Task: estimate the r²SCAN result for an O atom (bonded to 1 In, 1 Ga and 1 Zn; to 1 In, 1 Ga and 2 Zn without the defect; 2.60 Å from the defect) at an O vacancy holding one H (charge +1; as H on metal; the missing O was bonded to 1 In, 1 Ga and 1 Zn; nearest metals Zn at 1.9 Å, Ga at 2.0 Å, In at 2.2 Å, Ga at 2.6 Å and Ga at 2.9 Å) in amorphous form of InGaZnO4 (remark: not checked against measurements; a learned potential made the glass; without the cell's charged background, about 0.2 eV higher per unit of positive charge; with the core hole its sign may differ).
Answer: ΔEB(O 1s, initial state) with respect to the pristine-film O average -0.07 eV and initial-state contribution to the O 1s binding energy shift, referenced to the same atom with no defect present 0.00 eV